Simulation summary

| compound | method | mean density of states in a window of roughly ±0.4 eV centred on EF [states/eV per atom] |
|---|---|---|
| orthorhombic ruthenium diboride | BEEF-vdW | 0.254 |